Simulation summary

(0001)-cut slab of B4 (wurtzite, P63mc) ZnO with 6 cationic layers and vacuum on both sides, 2×2 cell, with 1 × (NH2⁻ added on the positive face and H⁺ added on the negative face) per 36 Å² cell by r2SCAN+rVV10 (remark: not checked against measurements) -> ⟨d_bond⟩ in cation layer 1 from the P+ face 1.961 angstrom, ⟨d_bond⟩ in cation layer 2 from the P+ face 1.949 angstrom, ⟨d_bond⟩ in cation layer 3 from the P+ face 1.946 angstrom, ⟨d_bond⟩ in cation layer 4 from the P+ face 1.947 angstrom, ⟨d_bond⟩ in cation layer 5 from the P+ face 1.947 angstrom, ⟨d_bond⟩ in cation layer 6 from the P+ face 1.927 angstrom
a free-standing (010) film of 6 cation layers cut from brookite (Pbca) TiO2, indexed on a 9.2 × 5.4 × 5.1 Å cell, with 2 H2O taken up on each face per 47 Å² cell by r2SCAN+rVV10 (remark: not checked against measurements) -> mean bond length in cation plane 1 from each surface, averaged over both sides 1.902 angstrom, mean bond length in cation plane 2 from each surface, averaged over both sides 1.937 angstrom, mean bond length in cation plane 3 from each surface, averaged over both sides 1.941 angstrom